Σ5 (430)/(100)[001] asymmetric tilt grain boundary in fluorite CoSi2 by r2SCAN → shortest Co-Co distance 2.60 Å, shortest Co-Si distance 2.18 Å, shortest Si-Si distance 2.36 Å